DFT results

Within r²SCAN, BaZn2H6 (space group C2/m) is found to have a computed band-gap energy of 2.6 eV.
Pd$_{3}$Y$_{2}$Ge$_{2}$ (space group C2/m) was studied in r²SCAN, where its C$_{11}$ equals 175 GPa, its C$_{12}$ equals 104 GPa, its C$_{13}$ equals 57.4 GPa, its C$_{22}$ equals 165 GPa, its C$_{23}$ equals 97.5 GPa and its C$_{33}$ equals 214 GPa.
Hf$_{2}$La$_{2}$O$_{7}$ pyrochlore was studied in r²SCAN, where its average Bader charge of La equals 2.17 e, its average Bader charge of Hf equals 2.72 e and its average Bader charge of O equals -1.40 e.
Within r2SCAN+rVV10, C$_{11}$H$_{18}$Cl$_{2}$N$_{4}$OZn (space group P$\bar{1}$) is found to have an electron effective mass of 5.60 m0.
MnMoO3(SeO3)·H2O (space group P-1) was studied in HSE, where its max abs(m) in Mn atomic spheres equals 4.23 μ_B.
Within r2SCAN+U+rVV10, NiAg$_{2}$K$_{3}$Br$_{9}$ (space group P2$_{1}$/m) is found to have a formation enthalpy of -1.0 eV/atom.
Within r²SCAN, Ti$_{3}$PdS$_{6}$ (space group P$\bar{3}$1c) is found to have a plasma frequency ω$_{p}$ of 1.78 eV, a root mean square (RMS) electron velocity on the Fermi surface of 2.77 ×10⁵ m/s, a resistivity–mean free path product (ρλ) of 45.2 ×10⁻¹⁶ Ω m², a smallest principal plasma frequency of 1.61 eV, a maximum plasma frequency of 2.09 eV and a product of resistivity and electron mean free path along the most favourable axis of 34.3 ×10⁻¹⁶ Ω m².
Within r²SCAN, InAg$_{2}$ (space group C2/c) is found to have an interband imaginary permittivity ε″ at 3 eV of 9.7 and an interband imaginary permittivity ε″ at 5 eV of 2.9.
Within HSE, β-SnF2 (space group P212121) is found to have a computed band-gap energy of 4.2 eV.
In$_{3}$AuCa (space group I4mm) was studied in r²SCAN, where its partial DOS of Ca 3d states at E$_{F}$ per eV and Ca atom equals 0.22, its partial DOS of Au 5d states at E$_{F}$ per eV and Au atom equals 0.054, its partial DOS of In 5s states at E$_{F}$ per eV and In atom equals 0.039 and its partial DOS of In 5p states at E$_{F}$ per eV and In atom equals 0.30.
Within r2SCAN+U, V$_{4}$O$_{5}$F$_{7}$ (space group P1) is found to have an occupation n_3d per V atom of 2.8, an occupied V 3d band center relative to the valence band maximum of -3.94 eV, an occupation n_2p per O atom of 4.6, an occupied O 2p band center relative to the valence band maximum of -3.69 eV, an occupation n_2p per F atom of 5.6 and an occupied F 2p band center relative to the valence band maximum of -4.67 eV.
PbSrBr$_{4}$ (space group P2/m) was studied in r2SCAN+rVV10, where its hole DOS effective mass equals 2.2 m0, its valence band effective density of states N$_{v}$ at 300 K equals 8.3e+19 cm⁻³ and its energy offset between the first and second valence bands equals 0.67 eV.
Within r²SCAN, Al$_{2}$Pd$_{3}$Y (space group P6/mmm) is found to have a principal component of the electric field gradient at the aluminum site of -2.53 ×10²¹ V/m², an electric field gradient asymmetry η at the aluminum nucleus of 0.00, a magnitude of the Al quadrupole coupling constant of 8.96 MHz and a frequency of the uppermost Al NQR line of 2.69 MHz.
BiSn$_{2}$Au$_{6}$ (space group C2/c) was studied in r²SCAN, where its computed band-gap energy equals 0.0 eV.
Ru$_{4}$CoSc$_{5}$ (space group P4/mmm) was studied in r²SCAN, where its magnetic polarization J equals 0.031 T and its spin polarization at E$_{F}$ equals -2 %.
Within r2SCAN+rVV10, LuRbSiS$_{4}$ (space group Pnma) is found to have an energy offset between the first and second valence bands of 0.00 eV.